DFT results

r²SCAN gives La₃AcH₈ (space group Pm3̄m) a permittivity at 633 nm (ε1) of 3.5 and a permittivity at 633 nm (ε2) of 10.